First-principles data

| Formula | Space group | Case | Theory | Volume [Å³/atom] |
|---|---|---|---|---|
| RuCoPd2Si8 | P2/m | at 2.5 GPa | PET-MAD-S 1.6 (machine-learned potential) | 14.5 |
| cubic perovskite CsCaF3 | Pm-3m | +1% biaxial strain in the (001) plane | PBEsol | 18.3 |